Calculated properties

HSE06 predicts that substitutional bismuth on the arsenic site in a sheet of Ni5AsTe2 (1-in-4 replacement) has a work function of 4.6 eV.

HISS predicts that the (001) surface plane of chromium rhodium telluride CrRh2Te4 (space group #12) (11.8 Å thin film) has a calculated VBM–CBM gap of 0.0 eV.

HSE06 predicts that substitutional tantalum on the vanadium site in calcium vanadium oxide CaV2O5 (space group #59) (1-in-8 replacement) (remark: doubtful: the moment doesn't fit the electron count, so bands are partly filled on this k-mesh) has a calculated widest DOS gap near the Fermi level EF of 2.186 eV, a calculated energy gap between occupied and unoccupied states of 0.000 eV, a total spin magnetic moment of the cell of 1 μB and a maximum local spin moment of 1.031 μB.

r2SCAN predicts that the (110) surface plane of Pd5Ag3 intermetallic (space group #69) (6.8 Å thin film) has a work function of 4.9 eV.

r2SCAN predicts that the (110) surface of HfZr2NbN4 (space group P4/mmm) (6.7 Å film) has a density of states within about 0.2 eV of the Fermi energy of 0.417 states/eV per atom.

HSE06 gives Cd2MgS2Te (space group #8) a calculated VBM–CBM gap of 2.0 eV.

mBEEF gives a film, in (010) orientation, of TaRu intermetallic (thickness: approx. 10 Å) a calculated VBM–CBM gap of 0.0 eV.

r2SCAN predicts that the (100) surface plane of In5Sn6 intermetallic (space group #12) (9.1 Å thin film) has a work function of 4.1 eV.

HSE06 gives the (110) surface plane of VNi intermetallic (space group #123) (8.8 Å thin film) (remark: doubtful: it includes the strain energy of another functional's geometry) a surface formation energy of 2.9 J/m2.

r²SCAN+D3(BJ) predicts that a neutral Zn interstitial in SrZn3Sb3 (space group R-3) (28-atom cell) has a density of states within about 0.4 eV of the Fermi energy of 0.219 states/eV per atom.

rVV10 gives a 2D form of titanium sulfide TiS2 (space group #12) (layer count 1) (remark: doubtful: the gap is so narrow that the bands may be crossed or inverted) a calculated min. direct gap of 0.437 eV.

PBEsol predicts that the (110) surface plane of Ti4VPd3 intermetallic (space group #123) (10.2 Å thin film) has a surface formation energy of 2.1 J/m2.

MACE-MPA-0+D3(BJ) (machine-learned potential) gives the (100) surface of Sr4BiTe2Br (space group I4/mmm) (6.6 Å film) a surface formation energy of 0.5 J/m2.

vdW-DF2 gives the (100) surface plane of Ru2Ir3Co2 intermetallic (space group #12) (4.3 Å thin film) a density of states within about 0.2 eV of the Fermi energy of 1.590 states/eV per atom, a spin polarisation in the vicinity of the Fermi level of -16.29 % and a maximum local spin moment of 1.732 μB.

PBEsol predicts that Au substituting for Ru in RuRh2Pd (space group P4/mmm) (1 in 8) has a density of states within about 0.4 eV of the Fermi energy of 1.188 states/eV per atom.

r2SCAN predicts that the (110) surface plane of HfNbMnCo intermetallic (space group #216) (8.7 Å thin film) has a ⟨dNN⟩ of 2.591 Å, a film thickness (nucleus to nucleus) of 6.809 Å and a shortest nearest-neighbor distance of 2.527 Å.

HSE06 predicts that the titanium tantalum aluminum nitride TiTaAlN (space group #187) (remark: doubtful: it includes the strain energy of another functional's geometry) has a ΔHf of -1.0 eV/atom.

PBEsol gives the (0001) surface plane of barium manganese nitride Ba3MnN3 (space group #176) (10.9 Å thin film) a density of states within about 0.2 eV of the Fermi energy of 0.484 states/eV per atom, a spin polarisation in the vicinity of the Fermi level of 71.59 % and a maximum local spin moment of 0.925 μB.

r²SCAN+rVV10 predicts that Fe6CoPtNi4 (space group Cm) has a density of states within about 0.4 eV of the Fermi energy of 0.740 states/eV per atom, a spin polarisation in the vicinity of the Fermi level of -64.06 % and a maximum local spin moment of 3.032 μB.

PBEsol predicts that a neutral magnesium antisite on the iridium site (6-fold site) in MgIr2 intermetallic (space group #194) (Ir-rich limit, 36-atom supercell) has a formation enthalpy of 0.9 eV.

r2SCAN gives the (110) surface plane of Co4Pt5Zn intermetallic (space group #123) (5.7 Å thin film) a density of states within about 0.2 eV of the Fermi energy of 0.716 states/eV per atom and a maximum local spin moment of 2.273 μB.

EAM (force field) gives the (110) surface of Ti3MoCu2 (space group P4/mmm) (6.7 Å film) a surface formation energy of 1.6 J/m2.

HSE06 gives TiPd4Ni3Ge4 (space group P-42m) a calculated VBM–CBM gap of 0.0 eV.

r2SCAN gives a neutral B interstitial in Mg3Y3RhPd2 (space group P31m) (27-atom cell) a density of states within about 0.4 eV of the Fermi energy of 0.645 states/eV per atom.